First-principles data

formula	system	theory	remark	reaction energy at infinite separation of the adsorbed species [eV]
Ta(NH2)I2(ads) → Ta(NH)I2(ads) + H(ads) on ε-TaN(10-11) (N termination)	-	r²SCAN+rVV10//rev-vdW-DF2	this method puts whole depositions too far uphill	-1.59
surface reaction RuO4_ads → RuO3_ads + O_ads on Ru(0001) with 9.8 × 10¹⁴ cm⁻² of preadsorbed O	cell cross-section 1.02 nm^2	RPBE//rev-vdW-DF2	this method puts whole depositions too far uphill	-0.83
CH3C(CH2)O(a) → CH3C(CH)O(a) + H(a) on the Mo(110) facet	-	r²SCAN+rVV10//rev-vdW-DF2	not checked against measurements	-0.52
CHCHCH* → C2H2* + CH* on Al/Ir-terminated IrAl(110)	-	rev-vdW-DF2	not checked against measurements	0.21